According to GGA-PBEsol, a tetragonal Nb2MoGa2(101) slab (P4/mbm, tetragonal) (thickness t = 9.3 Å) has a density of states within about 0.2 eV of the Fermi level of 0.664 states/eV per atom. According to GGA-PBEsol, a cubic Mg2Rh6C(111) slab (Fm-3m, cubic) (thickness t = 13.6 Å) has a density of states within about 0.2 eV of the Fermi level of 0.797 states/eV per atom. At the HSE level, KPrS2 (R-3m) shows a density of states within about 0.2 eV of the Fermi level of 0.636 states/eV per atom, a spin polarisation near the Fermi level of 100 % and a largest spin moment on one atom of 2.027 μB. At the GGA-PBEsol level, a (001) film of Fe2PdNi6 (slab thickness of about 7 Å, indexed in the ordered cell, Ni atoms nearest the surface replaced with Co) shows a density of states within about 0.2 eV of the Fermi level of 1.310 states/eV per atom, a spin polarisation near the Fermi level of -73.20 % and a largest spin moment on one atom of 2.752 μB. According to GGA-PBEsol, the (110) surface of SrLaAuGe (F-43m) (7.9 Å film) has a density of states within about 0.2 eV of the Fermi level of 0.251 states/eV per atom. At the r²SCAN level, a hexagonal Hf2RuAl3(10-10) slab (P63/mmc, hexagonal) (thickness t = 9.0 Å) shows a density of states within about 0.2 eV of the Fermi level of 0.719 states/eV per atom. According to HSE, a monoclinic Sn2MnTe4(110) slab (C2/m, monoclinic) (thickness t = 11.7 Å) has a density of states within about 0.2 eV of the Fermi level of 0.363 states/eV per atom, a spin polarisation near the Fermi level of -1.48 % and a largest spin moment on one atom of 4.356 μB. At the WC level, a (100) film of BaMgAu2Zn (≈9 Å thick, Au → Pd substitution at the outermost Au sites) shows a density of states within about 0.2 eV of the Fermi level of 0.471 states/eV per atom. At the r²SCAN level, an orthorhombic Nb3Pd(010) slab (Cmmm, orthorhombic) (thickness t = 6.6 Å) shows a density of states within about 0.2 eV of the Fermi level of 0.949 states/eV per atom. According to DFT-LDA, a hexagonal V2NAs(11-20) slab (P63/mmc, hexagonal) (thickness t = 7.6 Å) has a density of states within about 0.2 eV of the Fermi level of 0.783 states/eV per atom. At the GGA-PBEsol level, BaLa3 (P4/mmm) shows a density of states within about 0.2 eV of the Fermi level of 1.465 states/eV per atom, a mean Fermi velocity of 3.179 10⁵ m/s, a shear modulus (Hill average) of 13.72 GPa, a Young's modulus (Hill average) of 33.54 GPa, an elastic constant C11 of 48.54 GPa and an elastic constant C12 of -1.42 GPa. According to r2SCAN+D3(BJ), monoclinic TaPt2S2Se4 (Cm, monoclinic) has a density of states within about 0.2 eV of the Fermi level of 0.426 states/eV per atom.